Simulation summary

| compound | space group | case | functional | remark | result |
|---|---|---|---|---|---|
| ferroelectric orthorhombic hafnium(IV) oxide | - | Ti<sub>Hf</sub>–Mg<sub>Hf</sub> center, most stable geometry for each charge state | HSE | not checked against measurements | relaxation volume (charge -2, Fermi level at the valence band top) -0.7 Å³; relaxation volume (charge -2, Fermi level at the conduction band bottom) -3.5 Å³; slope of the formation energy with tensile biaxial strain in the (001) plane (charge -2, Fermi level at the valence band top) 41 meV/%; slope of the formation energy with tensile strain under uniaxial stress along [100] (charge -2, Fermi level at the valence band top) 28 meV/% |
| gaseous ZnMe(NHtBu) | - | name: (tert-butylamido)(methyl)zinc | binary-encounter-Bethe (BEB) theory on G0W0 levels//ωB97X-D3(BJ) | not checked against measurements | total electron-impact ionization cross section at 10 eV 0.318 Å²; total electron-impact ionization cross section at 12 eV 0.912 Å²; total electron-impact ionization cross section at 15 eV 2.92 Å²; total electron-impact ionization cross section at 20 eV 7.27 Å²; total electron-impact ionization cross section at 30 eV 13.6 Å²; total electron-impact ionization cross section at 50 eV 19.0 Å² |
| wurtzite ZnO with Mn on 16.7% of the cation sites | - | stress-free, one quasi-random Zn40Mn8O48 cell, uniform polarization reversal through the layered hexagonal structure | r2SCAN+rVV10 | an electronic state is unsure | volume per cation site (at the transition state) 22.84 Å³; c/a ratio (at the transition state) 1.293 |
| cubic copper | Fm-3m, No. 225 | interstitial Cu at the 60° dislocation with Burgers vector b = 1/2⟨110⟩, b = 1/2⟨110⟩, line direction ⟨110⟩, slip plane (111), defect spacing of 7.6 Å along the line | r2SCAN on PBEsol geometries | this method missed its lab check; may not be converged with the cell's size | binding energy to the dislocation (positive if they attract) 1.95 eV |
| bare Ru(0001) | - | one impact of a neutral 75 eV Ar atom, incident along the normal, on a line that passes 0.77 Å from Ru at the top and 1.30 Å from Ru 2.0 Å below the top, slab at 0 K | r²SCAN | not checked against measurements; not converged with the k-mesh; one trajectory, not a mean | lasting energy change (of the relaxed slab and whatever left it, at rest, over the untouched slab and the free projectile) 6.92 eV |
| amorphous multicomponent oxide with In, Ga and Zn cations in a mole ratio of 5:1:3 | - | Ga atom (bonded to 5 O; to 4 O without the defect; 3.44 Å from the defect) at an O vacancy (charge +2; the missing O was bonded to 2 In and 2 Zn; nearest metals Zn at 1.8 Å, Zn at 2.0 Å, In at 2.4 Å, In at 2.4 Å and Ga at 3.1 Å) | HSE06 on r2SCAN geometries | such values missed their lab check; a learned potential made the glass; includes a lasting rearrangement of the glass | quadrupole coupling C_Q of ⁷¹Ga 13.1 MHz |
| amorphous Ga-Zn oxide (Ga:Zn = 2:1) | - | O atom (bonded to 2 Ga and 1 Zn; 3.77 Å from the defect) at interstitial H (charge -1; as a hydroxyl; nearest metals Ga at 2.5 Å, Zn at 2.5 Å, Zn at 2.5 Å, Ga at 3.0 Å and Ga at 3.0 Å) | r²SCAN | such values missed their lab check; a learned potential made the glass; metals trap two of the electrons; includes a lasting rearrangement of the glass | quadrupole coupling C_Q of ¹⁷O 5.08 MHz; field-gradient asymmetry η 0.15 |
| HfSiO4 | I41/amd | B on Si's site next to F on O's site, charge +1, spin 1/2, about Cs symmetry | r2SCAN on HSE06 geometries | - | net spin on all the B atoms -0.02 electrons; net spin on all the F atoms 0.00 electrons; net spin on all the Hf atoms -0.02 electrons; net spin on all the O atoms 1.04 electrons; net spin on all the Si atoms 0.00 electrons |